Formula	Symmetry	Theory	Total magnetic moment per atom [Bohr magnetons per atom]
Ag3PdCl8	R-3m	r²SCAN+rVV10	0.08